{"compound": "hexagonal YPdP", "space_group": "P63/mmc, No. 194", "method": "r2SCAN+rVV10", "volume [Å³ per atom]": 18.6}
{"compound": "hexagonal LaZnAs", "space_group": "P63/mmc, No. 194", "method": "optPBE-vdW", "volume [Å³ per atom]": 23.3}
{"compound": "NaBa4AuC2O10", "space_group": "I-42m", "system": "at 12 GPa", "method": "LDA", "volume [Å³ per atom]": 12.9}
{"compound": "Fe2Pd4CuPt", "space_group": "Cmmm", "method": "MACE-MPA-0 (machine-learned potential)", "volume [Å³ per atom]": 14.4}